Calculated properties

We ran r2SCAN+rVV10 on CsSbTe2 in R3m and found that its total magnetic moment per atom is 0.00 μ_B/atom.